Calculated properties

| Compound | Space group | Case | Method | Result |
|---|---|---|---|---|
| Ba2MnH7 | Cm | - | r2SCAN | lowest zone-center optical phonon frequency (negative if imaginary) 54.80 cm⁻¹; average electronic part of the relative permittivity 4.360; long-wavelength refractive index n_∞ averaged over polarisation directions 2.088 |
| Ti4RhPd | P4/mmm | -2% biaxial strain in the (001) plane | PET-OMat-S (machine-learned potential) | lowest zone-center optical phonon frequency (negative if imaginary) 96.84 cm⁻¹ |